Simulation summary

formula & symmetry & system & method & result \\
\hline
La$_2$N$_2$S & C2/c & - & AMSET without the carriers' screening of phonons (r²SCAN's bands fitted to HSE06's, with spin-orbit coupling) & hole mobility at 600 K (AMSET) 9 cm² V⁻¹ s⁻¹; p-type PF_max (AMSET, 600 K) 13.3 μW/(cm K²); thermoelectric power from AMSET for 10¹⁹ holes/cm³ at 600 K 456 μV/K; figure of merit zT at 600 K and optimal hole doping, using an assumed value of κ$_l$ 0.51; AMSET hole mobility along the second-best axis at 600 K 4 cm² V⁻¹ s⁻¹; hole POP scattering rate at 600 K (undoped crystal) 260.9 per ps \\
chalcopyrite MgSnAs$_2$ & - & - & AMSET without the carriers' screening of phonons (r²SCAN's bands fitted to HSE06's, with spin-orbit coupling) & hole mobility at 600 K (AMSET) 43 cm² V⁻¹ s⁻¹; p-type PF_max (AMSET, 600 K) 23.4 μW/(cm K²); thermoelectric power from AMSET for 10¹⁹ holes/cm³ at 600 K 392 μV/K; figure of merit zT at 600 K and optimal hole doping, using an assumed value of κ$_l$ 0.76; AMSET hole mobility along the second-best axis at 600 K 41 cm² V⁻¹ s⁻¹; hole POP scattering rate at 600 K (undoped crystal) 59.6 per ps \\
ordered CdSe$_{0.75}$S$_{0.25}$ & Pmn2$_1$ & - & AMSET without the carriers' screening of phonons (r²SCAN's bands fitted to HSE06's, with spin-orbit coupling) & hole mobility at 600 K (AMSET) 7 cm² V⁻¹ s⁻¹; p-type PF_max (AMSET, 600 K) 6.2 μW/(cm K²); thermoelectric power from AMSET for 10¹⁹ holes/cm³ at 600 K 420 μV/K; figure of merit zT at 600 K and optimal hole doping, using an assumed value of κ$_l$ 0.29; AMSET hole mobility along the second-best axis at 600 K 7 cm² V⁻¹ s⁻¹; hole POP scattering rate at 600 K (undoped crystal) 217.5 per ps \\
Ca3SnTe4 & R-3m & temperature: 600, bands: hse06, carriers: holes, doping: 19 & AMSET without the carriers' screening of phonons (r²SCAN's bands fitted to HSE06's, with spin-orbit coupling) & hole mobility at 600 K (AMSET) 7 cm² V⁻¹ s⁻¹; AMSET hole mobility along the second-best axis at 600 K 6 cm² V⁻¹ s⁻¹; fraction of hole scattering due to polar phonons in the pure crystal at 600 K 100 %; hole POP scattering rate at 600 K (undoped crystal) 354.9 per ps; hole mobility at p = 10¹⁹ cm⁻³ and 600 K (AMSET) 7 cm² V⁻¹ s⁻¹; AMSET-predicted p-type electrical conductivity at a carrier density of 10¹⁹ cm⁻³ and T = 600 K 10 S/cm \\
CuGaSnSe4 & I-4 & - & AMSET without the carriers' screening of phonons (r²SCAN's bands fitted to HSE06's, with spin-orbit coupling) & hole mobility at 600 K (AMSET) 20 cm² V⁻¹ s⁻¹; p-type PF_max (AMSET, 600 K) 19.8 μW/(cm K²); thermoelectric power from AMSET for 10¹⁹ holes/cm³ at 600 K 442 μV/K; figure of merit zT at 600 K and optimal hole doping, using an assumed value of κ$_l$ 0.72; AMSET hole mobility along the second-best axis at 600 K 20 cm² V⁻¹ s⁻¹; hole POP scattering rate at 600 K (undoped crystal) 90.6 per ps \\
ordered Sr$_{0.5}$Ca$_{0.5}$O$_2$ & C2 & - & AMSET without the carriers' screening of phonons (r²SCAN's bands fitted to HSE06's, with spin-orbit coupling) & hole mobility at 600 K (AMSET) 1 cm² V⁻¹ s⁻¹; p-type PF_max (AMSET, 600 K) 1.3 μW/(cm K²); thermoelectric power from AMSET for 10¹⁹ holes/cm³ at 600 K 478 μV/K; figure of merit zT at 600 K and optimal hole doping, using an assumed value of κ$_l$ 0.07; AMSET hole mobility along the second-best axis at 600 K 0.0 cm² V⁻¹ s⁻¹; hole POP scattering rate at 600 K (undoped crystal) 770.8 per ps \\
Al$_2$BiAs & I$\bar{4}$2d & - & AMSET without the carriers' screening of phonons (r²SCAN's bands fitted to HSE06's, with spin-orbit coupling) & hole mobility at 600 K (AMSET) 95 cm² V⁻¹ s⁻¹; thermoelectric power from AMSET for 10¹⁹ holes/cm³ at 600 K 360 μV/K; figure of merit zT at 600 K and optimal hole doping, using an assumed value of κ$_l$ 0.91; AMSET hole mobility along the second-best axis at 600 K 88 cm² V⁻¹ s⁻¹; hole POP scattering rate at 600 K (undoped crystal) 30.9 per ps; fraction of hole scattering due to polar phonons in the pure crystal at 600 K 87 % \\
Al2GeS & I-42d & temperature: 600, carriers: holes, doping: 19 & AMSET, without screening, in r²SCAN with spin-orbit coupling & hole mobility at 600 K (AMSET) 17 cm² V⁻¹ s⁻¹; thermoelectric power from AMSET for 10¹⁹ holes/cm³ at 600 K 529 μV/K; p-type PF_max (AMSET, 600 K) 34.7 μW/(cm K²) \\
KSi (potassium silicide) & I4$_1$/acd & - & AMSET without the carriers' screening of phonons (r²SCAN's bands fitted to HSE06's, with spin-orbit coupling) & hole mobility at 600 K (AMSET) 2 cm² V⁻¹ s⁻¹; p-type PF_max (AMSET, 600 K) 1.2 μW/(cm K²); thermoelectric power from AMSET for 10¹⁹ holes/cm³ at 600 K 424 μV/K; figure of merit zT at 600 K and optimal hole doping, using an assumed value of κ$_l$ 0.07; AMSET hole mobility along the second-best axis at 600 K 2 cm² V⁻¹ s⁻¹; hole POP scattering rate at 600 K (undoped crystal) 427.5 per ps \\
Na$_2$ZnSiO$_4$ (sodium zinc orthosilicate) & Pc & - & AMSET without the carriers' screening of phonons (r²SCAN's bands fitted to HSE06's, with spin-orbit coupling) & hole mobility at 600 K (AMSET) 0.0 cm² V⁻¹ s⁻¹; p-type PF_max (AMSET, 600 K) 1.2 μW/(cm K²); thermoelectric power from AMSET for 10¹⁹ holes/cm³ at 600 K 598 μV/K; figure of merit zT at 600 K and optimal hole doping, using an assumed value of κ$_l$ 0.07; AMSET hole mobility along the second-best axis at 600 K 0.0 cm² V⁻¹ s⁻¹; hole POP scattering rate at 600 K (undoped crystal) 745.1 per ps \\
ZnSiAsP & I2$_1$2$_1$2$_1$ & - & AMSET without the carriers' screening of phonons (r²SCAN's bands fitted to HSE06's, with spin-orbit coupling) & hole mobility at 600 K (AMSET) 101 cm² V⁻¹ s⁻¹; thermoelectric power from AMSET for 10¹⁹ holes/cm³ at 600 K 400 μV/K; AMSET hole mobility along the second-best axis at 600 K 99 cm² V⁻¹ s⁻¹; hole POP scattering rate at 600 K (undoped crystal) 30.5 per ps; fraction of hole scattering due to polar phonons in the pure crystal at 600 K 89 %; AMSET-predicted p-type electrical conductivity at a carrier density of 10¹⁹ cm⁻³ and T = 600 K 95 S/cm \\
In$_2$Te$_2$S & Cc & temperature: 600, bands: hse06, carriers: holes, doping: 19 & AMSET without the carriers' screening of phonons (r²SCAN's bands fitted to HSE06's, with spin-orbit coupling) & hole mobility at 600 K (AMSET) 9 cm² V⁻¹ s⁻¹; AMSET hole mobility along the second-best axis at 600 K 8 cm² V⁻¹ s⁻¹; fraction of hole scattering due to polar phonons in the pure crystal at 600 K 93 %; hole POP scattering rate at 600 K (undoped crystal) 221.4 per ps; hole mobility at p = 10¹⁹ cm⁻³ and 600 K (AMSET) 8 cm² V⁻¹ s⁻¹; AMSET-predicted p-type electrical conductivity at a carrier density of 10¹⁹ cm⁻³ and T = 600 K 13 S/cm \\